{"formula": "dissociative electron attachment to gas-phase IrO2I2 yielding O⁻ and IrOI2", "xc": "CCSD(T)//ωB97X-D3(BJ)", "remark": "not checked against measurements; some of this molecule's thresholds have a large triples correction", "minimum energy thermochemically required for the reaction at 0 K [eV]": 2.07}
{"formula": "the gas-phase dissociative electron attachment e⁻ + LuOCl → LuCl + O⁻", "xc": "PBE0-D3(BJ)//ωB97X-D3(BJ)", "remark": "not checked against measurements", "minimum energy thermochemically required for the reaction at 0 K [eV]": 4.18}
{"formula": "the gas-phase dissociative ionization e⁻ + MnF → Mn + F⁺ + 2 e⁻", "xc": "CCSD(T)//ωB97X-D3(BJ)", "remark": "not checked against measurements", "minimum energy thermochemically required for the reaction at 0 K [eV]": 21.94}
{"formula": "ionizing collision of an electron with a free PI molecule yielding P + I⁺ + 2e", "xc": "B2GP-PLYP-D3(BJ)//ωB97X-D3(BJ)", "remark": "not checked against measurements", "minimum energy thermochemically required for the reaction at 0 K [eV]": 12.39}
{"formula": "gas-phase ion-pair formation e⁻ + TeHMe → TeMe⁺ + H⁻ + e⁻", "xc": "r2SCAN-D4//ωB97X-D3(BJ)", "remark": "not checked against measurements", "minimum energy thermochemically required for the reaction at 0 K [eV]": 10.27}
{"formula": "gas-phase ion-pair formation e⁻ + SnMe3(Me-amd) → SnMe2(Me-amd)⁺ + CH3⁻ + e⁻", "case": "Me-amd: N,N'-dimethylacetamidinato", "xc": "r2SCAN-D4//ωB97X-D3(BJ)", "remark": "not checked against measurements", "minimum energy thermochemically required for the reaction at 0 K [eV]": 7.60}
{"formula": "gas-phase dissociative electron attachment e⁻ + Sb(vinyl)3 → Sb(vinyl)2⁻ + C2H3", "xc": "ωB97M-V//ωB97X-D3(BJ)", "remark": "not checked against measurements", "minimum energy thermochemically required for the reaction at 0 K [eV]": 1.41}
{"formula": "the gas-phase dissociative electron attachment e⁻ + Cu(acac)(C2H4) → Cu(acac)⁻ + C2H4", "case": "acac: acetylacetonato", "xc": "B2GP-PLYP-D3(BJ)//ωB97X-D3(BJ)", "remark": "not checked against measurements", "minimum energy thermochemically required for the reaction at 0 K [eV]": 1.44}
{"formula": "gas-phase dissociative electron attachment e⁻ + SiH2Me → SiHMe⁻ + H", "xc": "r2SCAN-D4//ωB97X-D3(BJ)", "remark": "not checked against measurements", "minimum energy thermochemically required for the reaction at 0 K [eV]": 2.17}
{"formula": "the gas-phase dissociative ionization e⁻ + HfCp(OMe) → Hf(OMe)⁺ + Cp + 2 e⁻", "xc": "PBE0-D3(BJ)//ωB97X-D3(BJ)", "remark": "not checked against measurements", "minimum energy thermochemically required for the reaction at 0 K [eV]": 10.43}
{"formula": "gas-phase dissociative electron attachment e⁻ + AgCp → Ag + Cp⁻", "xc": "CCSD(T)//ωB97X-D3(BJ)", "remark": "not checked against measurements", "minimum energy thermochemically required for the reaction at 0 K [eV]": -0.24}
{"formula": "the gas-phase dissociative ionization e⁻ + V(O)Me2 → VMe2⁺ (rearranged) + O + 2 e⁻", "xc": "B2GP-PLYP-D3(BJ)//ωB97X-D3(BJ)", "remark": "not checked against measurements", "minimum energy thermochemically required for the reaction at 0 K [eV]": 13.25}
{"formula": "the gas-phase dissociative ionization e⁻ + WSCl3 → WSCl2⁺ + Cl + 2 e⁻", "xc": "B2GP-PLYP-D3(BJ)//ωB97X-D3(BJ)", "remark": "not checked against measurements", "minimum energy thermochemically required for the reaction at 0 K [eV]": 12.13}
{"formula": "gas-phase dissociative attachment (e + ZrH3(SH) → SH + ZrH3⁻)", "xc": "PBE0-D3(BJ)//ωB97X-D3(BJ)", "remark": "not checked against measurements; a ground state's spin is unsure", "minimum energy thermochemically required for the reaction at 0 K [eV]": 3.21}
{"formula": "gas-phase dissociative ionization e⁻ + B(allyl)Me2 → B(allyl)Me + CH3⁺ + 2 e⁻", "xc": "PBE0-D3(BJ)//ωB97X-D3(BJ)", "remark": "not checked against measurements", "minimum energy thermochemically required for the reaction at 0 K [eV]": 13.40}
{"formula": "Si(OSiH3)⁻ formation by electron attachment to gas-phase SiCl(OSiH3) with loss of a neutral chlorine atom", "xc": "B2GP-PLYP-D3(BJ)//ωB97X-D3(BJ)", "remark": "not checked against measurements", "minimum energy thermochemically required for the reaction at 0 K [eV]": 3.91}
{"formula": "gas-phase dissociative electron attachment e⁻ + ZnH(NHtBu) → Zn(NHtBu) + H⁻", "xc": "r2SCAN-D4//ωB97X-D3(BJ)", "remark": "not checked against measurements", "minimum energy thermochemically required for the reaction at 0 K [eV]": 2.72}
{"formula": "dissociative electron attachment to gas-phase CH2FCH2F yielding F⁻ and CH2FCH2", "case": "parent molecule: 1,2-difluoroethane", "xc": "B2GP-PLYP-D3(BJ)//ωB97X-D3(BJ)", "remark": "not checked against measurements", "minimum energy thermochemically required for the reaction at 0 K [eV]": 1.33}
{"formula": "SF2⁻ formation by electron attachment to gas-phase SF2Br with loss of a neutral bromine atom", "xc": "PBE0-D3(BJ)//ωB97X-D3(BJ)", "remark": "not checked against measurements", "minimum energy thermochemically required for the reaction at 0 K [eV]": -0.76}
{"formula": "Cl-atom loss on electron ionization of gaseous ScCl3(AsH3) (products: ScCl2(AsH3)⁺ + Cl + 2 e⁻)", "xc": "CCSD(T)//ωB97X-D3(BJ)", "remark": "not checked against measurements", "minimum energy thermochemically required for the reaction at 0 K [eV]": 11.64}
{"formula": "WOI + O⁺ + 2e⁻ channel in the electron ionization of gas-phase WO2I", "xc": "B2GP-PLYP-D3(BJ)//ωB97X-D3(BJ)", "remark": "not checked against measurements", "minimum energy thermochemically required for the reaction at 0 K [eV]": 20.98}
{"formula": "SiH2Cl + H⁺ + 2e⁻ channel in the electron ionization of gas-phase SiH3Cl", "xc": "ωB97M-V//ωB97X-D3(BJ)", "remark": "not checked against measurements", "minimum energy thermochemically required for the reaction at 0 K [eV]": 17.36}
{"formula": "gas-phase dissociative ionization e⁻ + ZnHMe → ZnH + CH3⁺ + 2 e⁻", "xc": "ωB97M-V//ωB97X-D3(BJ)", "remark": "not checked against measurements", "minimum energy thermochemically required for the reaction at 0 K [eV]": 12.89}
{"formula": "gas-phase dissociative ionization e⁻ + SiF3(hfac) → SiF2(hfac)⁺ + F + 2 e⁻", "case": "hfac: hexafluoroacetylacetonato", "xc": "ωB97M-V//ωB97X-D3(BJ)", "remark": "not checked against measurements", "minimum energy thermochemically required for the reaction at 0 K [eV]": 12.43}
{"formula": "gas-phase dissociative ionization e⁻ + CoMe(CO)3 → Co(CO)3⁺ + CH3 + 2 e⁻", "xc": "PBE0-D3(BJ)//ωB97X-D3(BJ)", "remark": "not checked against measurements; a ground state's spin is unsure", "minimum energy thermochemically required for the reaction at 0 K [eV]": 8.77}
{"formula": "Br-atom loss on electron ionization of gaseous PHBr (products: PH⁺ + Br + 2 e⁻)", "xc": "ωB97M-V//ωB97X-D3(BJ)", "remark": "not checked against measurements", "minimum energy thermochemically required for the reaction at 0 K [eV]": 12.69}
{"formula": "electron-impact fragmentation of SnBr3 gas into the cation SnBr2⁺ and the atomic anion Br⁻", "xc": "PBE0-D3(BJ)//ωB97X-D3(BJ)", "remark": "not checked against measurements", "minimum energy thermochemically required for the reaction at 0 K [eV]": 7.66}
{"formula": "the gas-phase dissociative ionization e⁻ + BBr3(CO) → BBr2(CO)⁺ + Br + 2 e⁻", "xc": "ωB97M-V//ωB97X-D3(BJ)", "remark": "not checked against measurements", "minimum energy thermochemically required for the reaction at 0 K [eV]": 10.51}
{"formula": "N atom elimination upon electron attachment to isolated CH2FCN yielding CH2FC⁻ as fragments held weakly together", "case": "parent molecule: fluoroacetonitrile", "xc": "PBE0-D3(BJ)//ωB97X-D3(BJ)", "remark": "not checked against measurements", "minimum energy thermochemically required for the reaction at 0 K [eV]": 4.50}
{"formula": "the gas-phase dissociative ionization e⁻ + AsOCl3 → AsCl3⁺ + O + 2 e⁻", "xc": "CCSD(T)//ωB97X-D3(BJ)", "remark": "not checked against measurements", "minimum energy thermochemically required for the reaction at 0 K [eV]": 13.49}
{"formula": "gas-phase dissociative electron attachment e⁻ + GeCl2(OtBu) → GeCl2 + OtBu⁻", "xc": "B2GP-PLYP-D3(BJ)//ωB97X-D3(BJ)", "remark": "not checked against measurements", "minimum energy thermochemically required for the reaction at 0 K [eV]": 0.06}
{"formula": "the gas-phase dissociative ionization e⁻ + BH(OMe) → B(OMe) + H⁺ + 2 e⁻", "xc": "B2GP-PLYP-D3(BJ)//ωB97X-D3(BJ)", "remark": "not checked against measurements", "minimum energy thermochemically required for the reaction at 0 K [eV]": 15.96}